Simulation summary

| Crystal | Space group | System | Theory | Remark | Result | experiment |
|---|---|---|---|---|---|---|
| TiSnS$_2$Se$_2$ | Cm | uniaxially strained by -2.4% along [010] | HSE06+D3(BJ) | - | DOS within ~0.2 eV of E$_F$ 0.133 states/eV per atom; ΔE vs. the undeformed cell 4.799 meV/atom; uniaxial normal stress (compression negative) -2.702 GPa | - |
| Ca2NdRuO6 | Fm-3m | on the lattice of Ba2NdRuO6 | DFT (r2SCAN) | doubtful: the run may have ended in a false, metastable or unconverged electronic or spin state | DOS within ~0.2 eV of E$_F$ 0.790 states/eV per atom; degree of spin polarisation around E$_F$ 5.07 %; maximum atom-resolved spin moment 2.506 Bohr magnetons | - |
| BaNiCu$_2$ | R$\bar{3}$m | - | v2-sregTM | - | DOS within ~0.2 eV of E$_F$ 0.575 states/eV per atom; mean Fermi velocity ⟨v$_F$⟩ 4.450 10⁵ m/s | - |
| VRu2Zn | Fm-3m | - | DFT (r2SCAN) | - | DOS within ~0.2 eV of E$_F$ 0.837 states/eV per atom; mean Fermi velocity ⟨v$_F$⟩ 3.515 10⁵ m/s; Hill shear modulus 97.00 GPa; Young's modulus E in the Hill approximation 257.6 GPa; elastic modulus C$_{11}$ 337.9 GPa; elastic modulus C$_{12}$ 204.8 GPa | - |
| Lu2GeO2 | I4/mmm | - | DFT (r2SCAN) | - | DOS within ~0.2 eV of E$_F$ 0.327 states/eV per atom | - |
| VTi2S2Se4 | P3m1 | on the lattice of TaTi2S2Se4 | rev-vdW-DF2 | - | DOS within ~0.2 eV of E$_F$ 0.411 states/eV per atom; degree of spin polarisation around E$_F$ -38.48 %; maximum atom-resolved spin moment 0.746 Bohr magnetons | - |
| WC-type niobium(III) nitride | - | +0.75% [1$\bar{1}$00]/[0001] shear strain | hybrid DFT (HSE06) | - | DOS within ~0.2 eV of E$_F$ 0.027 states/eV per atom; ΔE vs. the undeformed cell 0.468 meV/atom; shear stress τ 1.863 GPa | - |
| Hf2CS | P63/mmc | on the lattice of Hf2CSe | hybrid DFT (HSE06) | - | DOS within ~0.2 eV of E$_F$ 0.147 states/eV per atom | - |
| Heusler MnCo$_2$Si | Fm$\bar{3}$m | - | OFR2 | - | DOS within ~0.2 eV of E$_F$ 0.304 states/eV per atom; mean Fermi velocity ⟨v$_F$⟩ 5.129 10⁵ m/s; degree of spin polarisation around E$_F$ 99.99 %; maximum atom-resolved spin moment 3.005 Bohr magnetons | ordered moment 3.57 μB (Heusler, for Mn) |
| Zn8AlGa | C2/m | - | DFT (r2SCAN) | - | DOS within ~0.2 eV of E$_F$ 0.276 states/eV per atom | - |
| TaNb$_4$TiC$_3$ | Cm | - | mBEEF | - | DOS within ~0.2 eV of E$_F$ 0.315 states/eV per atom | - |
| Ti$_3$Cr$_2$C$_2$N$_3$ | I4mm | - | DFT (r2SCAN) | - | DOS within ~0.2 eV of E$_F$ 0.245 states/eV per atom; degree of spin polarisation around E$_F$ 16.85 %; maximum atom-resolved spin moment 2.783 Bohr magnetons | - |